| crystal | space group | system | theory | remark | mean electron effective mass [m_e] | experimental value |
|---|---|---|---|---|---|---|
| monoclinic TaNb₂VO₁₀ | Pm | - | PBE+U | - | 1.80 | - |
| MgSnP2 | I-42d | - | GLLB-SC | - | 0.19 | - |
| triclinic Li₂ZnTiH₈ | P-1 | uniaxially strained by +3% along [001] | PBE | doubtful | 1.45 | - |
| zinc-blende AlAs | F-43m | -1.6% biaxial strain in the (110) plane | PBE | doubtful: the result may have an error that comes from the set-up or the analysis | 0.33 | unstrained AlAs (zincblende, F-43m): electron mass = 0.35 m_e (X minimum) |
| hexagonal WS₂ | P6₃/mmc | - | LDA | - | 0.47 | - |
| monoclinic Al₃PAsSb | Cm | - | PBE+D3(BJ) | doubtful | 0.33 | - |
| rhombohedral RbLuAsI | R3m | at a pressure of 4 GPa | PBE | - | 0.66 | - |
| triclinic LaBN₂ | P-1 | (010) biaxial strain, ε = -3% | PBEsol | doubtful | 1.14 | - |
| hexagonal WO₃ | P6/mmm | [1-100] axis strained by +3%, remaining dimensions unchanged | PBEsol | - | 0.25 | unstrained WO3 (P21/c): electron mass = 0.9 m_e (298 K, approximate value) |
| SnGe7SSe7 | Pm | +1.5% uniaxial strain along [001], other dimensions held | rVV10 | doubtful | 0.32 | - |
| monoclinic Hf₂TiGeO₈ | P2 | uniaxially strained by -1.5% along [001] | r2SCAN | doubtful | 1.24 | - |
| 3R-GaSe | - | (0001) biaxial strain, ε = -2% | PBE+D3 | - | 0.13 | unstrained GaSe (phase not stated): electron mass = 1.6 m_e (along c) |
| rhombohedral InGa₂AlO₆ | R3 | - | PBE | - | 0.24 | - |
| chalcopyrite BeSiAs₂ | I-42d | - | GLLB-SC | doubtful | 0.33 | - |
| 8H-ZnS | - | - | PBE | - | 0.18 | ZnS (phase not stated): electron mass = 0.28 m_e (at Γ) |
| monoclinic AlTaO₄ | C2/c | +2.25% (001) biaxial strain, out-of-plane dimension fixed | PBEsol | doubtful | 2.65 | - |
| trigonal HfZr₄S₅Se₅ | P3m1 | - | r2SCAN | - | 0.57 | - |
| monoclinic ordered Sn₀.₂₅Si₀.₇₅O₂ | C2/m | (010) biaxial strain, ε = -3% | r2SCAN | - | 0.42 | - |
| orthorhombic MgSiV₂O₈ | Amm2 | - | PBE | doubtful | 2.05 | - |
| rhombohedral Ga₃Al₄As₇ | R3m | ordered, space group R3m, 29% unlike pairs | PBE | - | 0.06 | - |
| NaLaHf2O6 | Amm2 | at 6 GPa | PBE | - | 0.98 | - |
| tetragonal Ba₂TiSnO₆ | P4/mmm | at a pressure of 16 GPa | LAK | doubtful | 2.67 | - |
| orthorhombic ZnSiO₃ | Ibam | - | PBEsol | - | 0.46 | - |
| tetragonal SrLaGaO₄ | I4mm | (110) biaxial strain, ε = +1.5% | vdW-DF-cx | - | 0.77 | - |
| KPb2Cl5 | I4/mcm | at 3 GPa | PBEsol | - | 0.49 | - |
| HfGe2Si3N8 | C2 | -3% biaxial strain in the (001) plane | PBEsol | - | 0.45 | - |
| hexagonal ordered Cd₀.₅Zn₀.₅Se | P6₃mc | (0001) biaxial strain, ε = -1.5% | vdW-DF-C09 | - | 0.08 | - |
| monoclinic GaAlO₃ | Cm | +3% (100) biaxial strain, out-of-plane dimension fixed | PBEsol | - | 0.29 | - |
| orthorhombic ordered Si₀.₅Sn₀.₅O₂ | Cmmm | - | TASK | - | 0.32 | - |
| tetragonal SnZnO₂ | P4mm | - | PBE+D3(BJ) | doubtful | 0.32 | - |
| orthorhombic SnGeSi₂O₈ | Cmm2 | - | RPBE+D3 | - | 0.31 | - |
| orthorhombic CsSrBr₃ | Pnma | +3% (001) biaxial strain, out-of-plane dimension fixed | PBE | - | 0.37 | - |